Within LDA, rock-salt AlAs (Fm-3m) is found to have a B0 of 86 GPa. Experimentally, AlAs (zincblende, F-43m) has a bulk modulus of 74 GPa.

Within PET-OMat-S (machine-learned potential), L12 Pd3Au is found to have a B0 of 161 GPa.

Within RPBE, Al4AsP3 (No. 215) is found to have a B0 of 75 GPa.

MgZnScAl3O8 (No. 160) was studied in rigid-ion Morse (force field), where its B0 equals 202 GPa.